At the ωB97M-V//ωB97X-D3(BJ) level, gas-phase fragmentation of the GeH<sub>3</sub>(OH)⁻ anion to GeH<sub>3</sub>⁻ and neutral OH (remark: not checked against measurements; the ion is at best metastable) shows a dissociation energy at 0 K of 1.85 eV.